First-principles data

ScInO3 (Pmn2_1); r²SCAN (remark: doubtful: the cell and its end members may not have kept one structure); ΔH_mix relative to Sc2O3 (Pnma) and In2O3 (Pnma): 19.86 meV atom⁻¹